DFT results

c-Si, gold substitutional next to a nitrogen substitutional, charge +1, spin 1/2, about C1 symmetry, nucleus: Si with 3 Si at 2.33 to 2.36 Å and 1 Au at 2.42 Å, with the most spin by DD-PBE0 on HSE06 geometries (remark: the isotropic part lacks core polarization) => isotropic hyperfine constant a(²⁹Si) -53.4 MHz, ²⁹Si anisotropic HFCC A_aniso (A∥ = A_iso + 2A_aniso) -23.2 MHz